Formula & Case & Theory & Remark & ΔE‡ (from the adsorbed state) [eV] & Energy of the transition state above the separated reactants [eV] & Barrier for the back reaction of the adsorbed products [eV] & Overall reaction barrier, maximum energy rise from any state to a subsequent state, including product desorption [eV] \\
\hline
otherwise clean InN(11-20) surface & reaction H2O(g) + H* → OH* + H2(g) (exchange with a surface group; the molecule's H atom bonds to the surface group's H atom, and the rest of the molecule stays on the surface) at a surface In atom, cell cross-section 1.40 nm² parallel to the surface & RPBE//r2SCAN+rVV10 & not checked against measurements; a higher saddle may lie on the way; the barrier may be largely the molecule's release from another site; the saddle covers only part of the step & 1.31 & 0.40 & 0.01 & 1.31 \\